Simulation summary

When heavily V-doped Si3Ge (P-4m2) with 6.25% substitution on the Ge sublattice (7.5×10²⁰ cm⁻³) (long-range-ordered alloy, periodic impurities in the neutral charge state, lattice vectors from r2SCAN before doping, defect point group -42m) is calculated with r2SCAN (remark: not checked against measurements), the average V nearest-neighbor distance is 2.437 angstrom, the displacement of the V atom from its ideal lattice site is 0.00 angstrom, the net magnetic moment per dopant is 1.07 Bohr magnetons and the avg. NN bond length of the replaced host atom (undoped) is 2.396 angstrom.